* ScYO2 (R-3m): MACE-MPA-0 (machine-learned potential) mean atomic volume 16 Å^3/atom